Relaxed structures from a DFT study of interstitial Ge at the Lomer edge dislocation in Ge (Fd-3m)

They can include metastable forms and reference structures, such as a clean host or a free molecule. Learned potentials proposed many of the starting structures, and made any amorphous part.

The defect in the dipole's cell (Ge561, charge -1, net moment 0.9 μB), relaxed in r2SCAN:
561
Lattice="19.962 -20.1924 -2.0262 19.9653 20.1924 1.9898 0 0 16.0607" pbc="T T T"
Ge 32.712 -6.377 -0.067
Ge 30.688 -4.885 -0.095
Ge 20.03 -18.034 -0.019
Ge 18.146 -16.553 -0.017
Ge 22.139 -16.592 -0.021
Ge 20.484 -12.271 -0.017
Ge 24.498 -12.277 -0.023
Ge 16.581 -12.208 -0.013
Ge 12.643 -12.096 -0.008
Ge 26.571 -10.858 -0.027
Ge 10.636 -10.762 -0.008
Ge 14.65 -10.77 -0.011
Ge 18.557 -10.789 -0.013
Ge 22.499 -10.823 -0.02
Ge 8.654 -6.766 -0.007
Ge 12.653 -6.766 -0.01
Ge 16.534 -6.601 -0.01
Ge 20.427 -6.475 -0.009
Ge 24.452 -6.465 -0.026
Ge 28.596 -6.356 -0.049
Ge 10.653 -5.47 -0.009
Ge 6.789 -5.259 -0.008
Ge 14.52 -5.259 -0.01
Ge 18.378 -5.052 -0.011
Ge 22.379 -5.018 0.001
Ge 26.448 -4.999 -0.046
Ge 34.831 -4.965 -0.043
Ge 9.407 -1.306 -0.008
Ge 11.901 -1.307 -0.01
Ge 5.638 -0.817 -0.004
Ge 15.667 -0.816 -0.012
Ge 1.602 -0.742 -0.003
Ge 19.7 -0.736 -0.008
Ge 23.734 -0.674 -0.013
Ge 37.487 -0.689 -0.038
Ge 27.866 -0.614 0.007
Ge 33.381 -0.558 -0.042
Ge 30.784 -3.405 1.893
Ge 28.544 -2.199 1.893
Ge 24.863 2.455 1.887
Ge 22.877 3.847 1.91
Ge 19.676 -19.444 1.989
Ge 22.324 -15.158 1.987
Ge 18.34 -15.134 1.99
Ge 20.383 -13.701 1.988
Ge 24.419 -13.743 1.984
Ge 16.506 -13.58 1.995
Ge 10.645 -9.422 1.999
Ge 14.662 -9.425 1.995
Ge 18.567 -9.391 1.994
Ge 22.508 -9.369 1.988
Ge 26.579 -9.356 1.981
Ge 30.618 -9.355 1.975
Ge 8.633 -8.098 2
Ge 12.66 -8.099 1.997
Ge 16.59 -7.978 1.995
Ge 20.502 -7.912 1.994
Ge 24.517 -7.924 1.986
Ge 28.6 -7.849 1.975
Ge 10.659 -4.168 1.998
Ge 6.879 -3.898 1.999
Ge 14.442 -3.894 1.997
Ge 18.216 -3.625 1.992
Ge 22.26 -3.557 2.009
Ge 26.394 -3.556 1.965
Ge 34.981 -3.506 1.968
Ge 8.883 -2.597 1.998
Ge 12.432 -2.594 1.999
Ge 5.199 -2.215 2.003
Ge 16.126 -2.21 1.996
Ge 20.104 -2.135 2.001
Ge 37.16 -2.112 1.968
Ge 24.216 -2.035 2.012
Ge 33.02 -1.995 1.959
Ge 8.27 1.972 2.001
Ge 13.004 1.973 1.994
Ge 4.096 2.114 2.005
Ge 17.15 2.127 1.987
Ge 21.129 2.213 1.964
Ge 36.03 2.22 1.974
Ge 28.742 2.503 1.997
Ge 32.347 2.612 1.975
Ge 10.637 3.237 1.996
Ge 6.295 3.493 2.001
Ge 14.964 3.506 1.992
Ge 19.039 3.64 1.987
Ge 26.767 3.894 1.991
Ge 34.355 3.913 1.976
Ge 30.512 4.122 1.994
Ge 8.619 7.817 1.997
Ge 12.669 7.819 1.993
Ge 16.742 7.93 1.988
Ge 20.734 7.963 1.982
Ge 24.655 7.994 1.982
Ge 28.586 8.107 1.985
Ge 10.647 9.321 1.993
Ge 14.679 9.341 1.989
Ge 18.731 9.4 1.988
Ge 22.684 9.416 1.984
Ge 26.585 9.434 1.984
Ge 24.742 13.592 1.983
Ge 16.837 13.743 1.987
Ge 20.866 13.709 1.987
Ge 22.905 15.142 1.986
Ge 18.926 15.164 1.987
Ge 26.329 -0.261 2.893
Ge 20.034 -18.035 3.996
Ge 18.152 -16.553 3.996
Ge 22.142 -16.592 3.994
Ge 20.484 -12.271 3.997
Ge 24.499 -12.276 3.991
Ge 16.582 -12.208 4.002
Ge 12.642 -12.097 4
Ge 26.572 -10.857 3.989
Ge 10.638 -10.76 4.006
Ge 14.65 -10.771 4
Ge 18.558 -10.789 4
Ge 22.499 -10.824 3.994
Ge 8.654 -6.766 4.007
Ge 12.652 -6.766 4.004
Ge 16.533 -6.601 4.001
Ge 20.421 -6.478 3.998
Ge 24.454 -6.455 3.993
Ge 28.592 -6.342 3.99
Ge 32.689 -6.345 3.984
Ge 10.653 -5.47 4.005
Ge 6.789 -5.259 4.008
Ge 14.519 -5.259 4.003
Ge 18.376 -5.05 3.998
Ge 22.371 -5.022 3.997
Ge 26.45 -4.982 3.993
Ge 34.826 -4.96 3.981
Ge 30.658 -4.829 3.981
Ge 9.402 -1.309 4.006
Ge 11.893 -1.307 4.005
Ge 28.345 -0.996 4.013
Ge 5.637 -0.818 4.011
Ge 15.645 -0.816 4.001
Ge 1.602 -0.742 4.012
Ge 19.642 -0.734 3.998
Ge 37.486 -0.691 3.977
Ge 23.576 -0.616 4.022
Ge 33.37 -0.57 3.979
Ge 7.865 0.556 4.009
Ge 13.419 0.562 4.002
Ge 3.758 0.695 4.013
Ge 17.501 0.718 3.999
Ge 21.454 0.834 3.993
Ge 35.599 0.813 3.979
Ge 29.369 1.198 3.995
Ge 31.861 1.317 3.978
Ge 25.059 1.358 4.034
Ge 10.639 4.772 4.004
Ge 6.43 4.955 4.009
Ge 14.841 4.964 4.001
Ge 18.885 5.066 3.998
Ge 22.823 5.136 4.002
Ge 26.72 5.272 3.99
Ge 34.457 5.269 3.986
Ge 30.573 5.453 3.986
Ge 8.59 6.302 4.006
Ge 12.688 6.307 4.003
Ge 16.802 6.474 4
Ge 20.803 6.556 4.003
Ge 24.711 6.626 3.993
Ge 28.591 6.775 3.994
Ge 32.576 6.756 3.984
Ge 14.691 10.837 3.999
Ge 18.745 10.844 3.998
Ge 22.692 10.807 3.993
Ge 26.592 10.774 3.991
Ge 24.668 12.222 3.992
Ge 12.686 12.341 3.996
Ge 16.747 12.284 3.998
Ge 20.763 12.284 3.995
Ge 19.113 16.597 3.996
Ge 23.091 16.559 3.994
Ge 21.213 18.041 3.994
Ge 19.676 -19.443 6.004
Ge 22.326 -15.158 6.002
Ge 18.344 -15.134 6.004
Ge 20.385 -13.7 6.003
Ge 24.42 -13.743 5.998
Ge 16.508 -13.58 6.009
Ge 10.646 -9.422 6.013
Ge 14.661 -9.426 6.008
Ge 18.566 -9.391 6.007
Ge 22.506 -9.37 6
Ge 26.578 -9.355 5.997
Ge 30.617 -9.355 5.997
Ge 8.634 -8.097 6.015
Ge 12.66 -8.098 6.011
Ge 16.589 -7.978 6.008
Ge 20.5 -7.913 6.004
Ge 24.514 -7.925 5.999
Ge 28.599 -7.849 5.999
Ge 10.654 -4.169 6.013
Ge 6.876 -3.898 6.015
Ge 14.434 -3.897 6.012
Ge 18.195 -3.632 6.006
Ge 22.2 -3.575 5.995
Ge 26.307 -3.515 6
Ge 34.958 -3.497 5.989
Ge 30.699 -3.356 6.045
Ge 8.88 -2.596 6.014
Ge 12.427 -2.595 6.012
Ge 5.196 -2.215 6.018
Ge 16.114 -2.212 6.008
Ge 20.072 -2.137 6.003
Ge 24.109 -2.056 5.998
Ge 37.149 -2.11 5.986
Ge 32.988 -1.984 5.998
Ge 8.272 1.972 6.017
Ge 13.009 1.973 6.011
Ge 4.098 2.113 6.02
Ge 17.162 2.128 6.01
Ge 21.145 2.202 6.027
Ge 36.039 2.217 5.986
Ge 28.774 2.523 5.981
Ge 32.359 2.602 5.993
Ge 10.64 3.239 6.014
Ge 6.298 3.493 6.016
Ge 14.972 3.507 6.012
Ge 19.055 3.642 6.012
Ge 26.815 3.919 6.005
Ge 34.363 3.907 5.993
Ge 30.541 4.13 5.981
Ge 8.62 7.818 6.014
Ge 12.668 7.821 6.011
Ge 16.742 7.932 6.01
Ge 20.733 7.966 6.014
Ge 24.656 7.995 6.002
Ge 28.588 8.111 5.999
Ge 10.647 9.324 6.012
Ge 14.678 9.344 6.01
Ge 18.729 9.403 6.01
Ge 22.684 9.416 6.003
Ge 26.585 9.436 6
Ge 24.742 13.593 5.999
Ge 16.833 13.745 6.007
Ge 20.864 13.71 6.004
Ge 22.904 15.142 6.001
Ge 18.924 15.165 6.004
Ge 28.398 -2.15 6.126
Ge 22.945 3.779 6.063
Ge 24.989 2.408 6.181
Ge 20.039 -18.034 8.011
Ge 22.145 -16.592 8.009
Ge 18.16 -16.55 8.012
Ge 20.485 -12.271 8.011
Ge 24.498 -12.277 8.006
Ge 16.583 -12.208 8.017
Ge 12.644 -12.099 8.013
Ge 26.57 -10.858 8.004
Ge 10.644 -10.756 8.024
Ge 14.651 -10.771 8.014
Ge 18.558 -10.789 8.015
Ge 22.498 -10.823 8.008
Ge 8.653 -6.766 8.022
Ge 12.65 -6.767 8.02
Ge 16.527 -6.606 8.017
Ge 20.413 -6.48 8.009
Ge 24.434 -6.464 8.009
Ge 32.689 -6.355 8.019
Ge 28.567 -6.334 8.006
Ge 10.652 -5.47 8.021
Ge 6.789 -5.258 8.023
Ge 14.515 -5.26 8.019
Ge 18.368 -5.054 8.014
Ge 22.358 -5.019 8.006
Ge 26.407 -4.974 8.009
Ge 34.817 -4.956 7.998
Ge 30.653 -4.852 8.037
Ge 9.405 -1.307 8.021
Ge 11.898 -1.307 8.021
Ge 5.637 -0.818 8.026
Ge 15.662 -0.817 8.016
Ge 1.601 -0.742 8.028
Ge 19.688 -0.739 8.014
Ge 23.712 -0.686 8.023
Ge 37.485 -0.69 7.994
Ge 27.842 -0.581 8.001
Ge 33.379 -0.557 8.002
Ge 7.867 0.556 8.024
Ge 13.431 0.559 8.017
Ge 3.758 0.696 8.028
Ge 17.532 0.708 8.013
Ge 21.559 0.771 8.014
Ge 25.579 0.836 8.027
Ge 35.606 0.823 7.996
Ge 29.352 1.3 8.014
Ge 31.844 1.31 8
Ge 10.641 4.772 8.021
Ge 6.431 4.955 8.024
Ge 14.844 4.964 8.02
Ge 18.892 5.062 8.024
Ge 26.744 5.283 8.013
Ge 34.461 5.267 8.001
Ge 30.58 5.452 7.988
Ge 8.591 6.302 8.022
Ge 12.69 6.308 8.02
Ge 16.808 6.47 8.02
Ge 20.801 6.563 8.037
Ge 24.723 6.625 8.011
Ge 28.606 6.788 8.013
Ge 32.581 6.756 7.993
Ge 14.689 10.84 8.019
Ge 18.744 10.847 8.017
Ge 22.693 10.81 8.01
Ge 26.593 10.777 8.007
Ge 24.669 12.224 8.008
Ge 12.683 12.343 8.023
Ge 16.745 12.286 8.017
Ge 20.763 12.286 8.011
Ge 19.104 16.599 8.012
Ge 23.088 16.56 8.009
Ge 21.208 18.043 8.009
Ge 22.823 5.15 8.062
Ge 19.677 -19.442 10.019
Ge 22.327 -15.158 10.017
Ge 18.346 -15.132 10.021
Ge 20.387 -13.699 10.018
Ge 24.42 -13.744 10.013
Ge 16.51 -13.58 10.025
Ge 10.648 -9.421 10.032
Ge 14.657 -9.432 10.026
Ge 18.565 -9.391 10.022
Ge 22.5 -9.373 10.018
Ge 26.571 -9.357 10.012
Ge 30.609 -9.352 10.009
Ge 8.636 -8.095 10.031
Ge 12.66 -8.097 10.029
Ge 16.585 -7.982 10.025
Ge 20.498 -7.911 10.019
Ge 24.504 -7.929 10.017
Ge 28.585 -7.845 10.011
Ge 10.652 -4.169 10.029
Ge 6.876 -3.897 10.031
Ge 14.431 -3.898 10.027
Ge 18.186 -3.637 10.023
Ge 22.167 -3.598 10.022
Ge 26.269 -3.511 10.014
Ge 34.946 -3.493 10.005
Ge 30.614 -3.265 10.009
Ge 8.88 -2.594 10.029
Ge 12.425 -2.596 10.028
Ge 5.195 -2.214 10.033
Ge 16.111 -2.214 10.024
Ge 20.063 -2.147 10.023
Ge 24.08 -2.106 10.027
Ge 37.143 -2.108 10.001
Ge 28.232 -1.983 10.019
Ge 32.971 -1.977 10.006
Ge 8.275 1.971 10.031
Ge 13.02 1.971 10.026
Ge 4.101 2.113 10.035
Ge 17.183 2.119 10.022
Ge 21.193 2.168 10.025
Ge 25.133 2.24 10.032
Ge 36.051 2.221 10.004
Ge 28.815 2.594 10.017
Ge 32.368 2.598 10.01
Ge 10.646 3.236 10.027
Ge 6.3 3.492 10.031
Ge 14.987 3.501 10.025
Ge 19.091 3.617 10.022
Ge 23.054 3.673 10.023
Ge 26.82 3.915 10.017
Ge 34.371 3.905 10.009
Ge 30.59 4.168 10.01
Ge 8.62 7.817 10.029
Ge 12.669 7.82 10.028
Ge 16.745 7.931 10.026
Ge 20.733 7.973 10.035
Ge 24.665 7.998 10.017
Ge 28.596 8.116 10.02
Ge 10.647 9.322 10.03
Ge 14.68 9.342 10.026
Ge 18.728 9.407 10.029
Ge 22.689 9.417 10.018
Ge 26.591 9.439 10.016
Ge 24.74 13.596 10.014
Ge 20.863 13.714 10.019
Ge 16.825 13.754 10.021
Ge 22.902 15.145 10.016
Ge 18.92 15.167 10.019
Ge 20.038 -18.034 12.027
Ge 22.145 -16.592 12.024
Ge 18.158 -16.55 12.027
Ge 20.483 -12.272 12.028
Ge 24.496 -12.279 12.021
Ge 16.583 -12.206 12.032
Ge 12.641 -12.1 12.044
Ge 26.568 -10.862 12.017
Ge 10.639 -10.76 12.039
Ge 14.649 -10.772 12.038
Ge 18.559 -10.785 12.032
Ge 22.496 -10.826 12.025
Ge 8.652 -6.766 12.039
Ge 12.65 -6.767 12.037
Ge 16.526 -6.606 12.033
Ge 20.408 -6.487 12.031
Ge 24.435 -6.461 12.023
Ge 28.563 -6.328 12.014
Ge 32.668 -6.332 12.007
Ge 10.651 -5.47 12.037
Ge 6.788 -5.257 12.039
Ge 14.515 -5.26 12.036
Ge 18.367 -5.055 12.032
Ge 22.351 -5.029 12.033
Ge 26.408 -4.969 12.022
Ge 34.812 -4.956 12.011
Ge 30.62 -4.805 12.009
Ge 9.406 -1.306 12.037
Ge 11.9 -1.307 12.036
Ge 5.638 -0.818 12.041
Ge 15.666 -0.818 12.033
Ge 1.602 -0.742 12.043
Ge 19.695 -0.743 12.034
Ge 23.729 -0.691 12.035
Ge 37.486 -0.689 12.008
Ge 27.812 -0.564 12.026
Ge 33.378 -0.557 12.012
Ge 7.867 0.556 12.039
Ge 13.435 0.558 12.033
Ge 3.759 0.696 12.043
Ge 17.539 0.704 12.03
Ge 21.572 0.76 12.031
Ge 25.588 0.844 12.041
Ge 35.607 0.823 12.01
Ge 29.346 1.302 12.02
Ge 31.841 1.309 12.018
Ge 10.645 4.769 12.035
Ge 6.432 4.953 12.039
Ge 14.853 4.959 12.031
Ge 18.909 5.049 12.025
Ge 22.872 5.093 12.022
Ge 26.736 5.274 12.027
Ge 34.462 5.267 12.017
Ge 30.595 5.47 12.021
Ge 8.592 6.299 12.035
Ge 12.696 6.301 12.032
Ge 16.822 6.46 12.027
Ge 20.835 6.527 12.023
Ge 24.726 6.624 12.022
Ge 28.603 6.778 12.023
Ge 32.593 6.77 12.018
Ge 14.691 10.833 12.036
Ge 22.696 10.813 12.023
Ge 26.595 10.781 12.021
Ge 18.734 10.864 12.024
Ge 24.67 12.227 12.022
Ge 12.685 12.332 12.042
Ge 16.736 12.295 12.027
Ge 20.763 12.288 12.025
Ge 19.1 16.6 12.027
Ge 23.086 16.56 12.025
Ge 21.205 18.043 12.025
Ge 19.676 -19.443 14.034
Ge 22.324 -15.159 14.033
Ge 18.341 -15.133 14.037
Ge 20.383 -13.7 14.035
Ge 24.418 -13.743 14.03
Ge 16.507 -13.578 14.039
Ge 10.646 -9.423 14.046
Ge 14.662 -9.425 14.043
Ge 18.568 -9.39 14.042
Ge 22.505 -9.372 14.033
Ge 26.576 -9.361 14.022
Ge 30.62 -9.363 14.013
Ge 8.634 -8.097 14.047
Ge 12.66 -8.099 14.044
Ge 16.59 -7.977 14.043
Ge 20.502 -7.91 14.043
Ge 24.512 -7.93 14.028
Ge 28.599 -7.86 14.01
Ge 10.654 -4.169 14.045
Ge 6.877 -3.896 14.046
Ge 14.434 -3.897 14.043
Ge 18.192 -3.635 14.04
Ge 22.178 -3.597 14.045
Ge 26.283 -3.511 14.027
Ge 34.952 -3.494 14.017
Ge 30.629 -3.277 14.012
Ge 8.881 -2.594 14.045
Ge 12.427 -2.596 14.044
Ge 5.196 -2.214 14.049
Ge 16.115 -2.214 14.041
Ge 20.07 -2.145 14.045
Ge 24.09 -2.102 14.046
Ge 37.147 -2.109 14.015
Ge 28.255 -1.988 14.028
Ge 32.976 -1.98 14.015
Ge 8.274 1.971 14.047
Ge 13.02 1.971 14.04
Ge 17.184 2.119 14.037
Ge 21.193 2.175 14.032
Ge 36.049 2.221 14.018
Ge 28.807 2.589 14.025
Ge 32.365 2.597 14.027
Ge 10.646 3.236 14.043
Ge 6.299 3.493 14.047
Ge 14.986 3.5 14.039
Ge 19.089 3.62 14.034
Ge 23.051 3.683 14.023
Ge 26.805 3.905 14.029
Ge 34.368 3.904 14.024
Ge 30.582 4.163 14.03
Ge 8.618 7.814 14.042
Ge 12.67 7.815 14.036
Ge 16.749 7.923 14.03
Ge 20.724 7.984 14.003
Ge 24.664 7.998 14.028
Ge 28.59 8.11 14.03
Ge 10.647 9.315 14.036
Ge 14.687 9.327 14.032
Ge 18.723 9.413 14.018
Ge 22.688 9.417 14.027
Ge 26.59 9.44 14.027
Ge 24.74 13.595 14.03
Ge 20.861 13.713 14.033
Ge 16.823 13.752 14.037
Ge 22.901 15.144 14.032
Ge 18.918 15.167 14.034
Ge 4.1 2.113 14.051
Ge 25.116 2.23 14.061
Ge 13.433 0.56 16.049
Ge 17.537 0.709 16.047
Ge 21.571 0.779 16.043
Ge 35.605 0.822 16.024
Ge 29.35 1.289 16.022
Ge 31.841 1.308 16.036
Ge 10.639 4.771 16.05
Ge 14.841 4.963 16.043
Ge 18.887 5.062 16.033
Ge 22.794 5.184 15.96
Ge 26.728 5.265 16.042
Ge 34.459 5.27 16.029
Ge 12.688 6.305 16.046
Ge 16.806 6.467 16.041
Ge 20.779 6.584 16.004
Ge 24.717 6.625 16.033
Ge 28.59 6.777 16.036
Ge 32.573 6.752 16.042
Ge 14.699 10.825 16.031
Ge 18.747 10.844 16.038
Ge 22.693 10.808 16.036
Ge 26.593 10.775 16.037
Ge 24.669 12.223 16.036
Ge 12.695 12.321 16.022
Ge 16.748 12.281 16.039
Ge 20.764 12.285 16.038
Ge 19.103 16.599 16.042
Ge 23.087 16.56 16.04
Ge 21.207 18.043 16.04
Ge 7.867 0.556 16.054
Ge 3.758 0.696 16.058
Ge 25.591 0.857 16.108
Ge 6.429 4.954 16.055
Ge 30.569 5.448 16.05
Ge 8.589 6.301 16.051
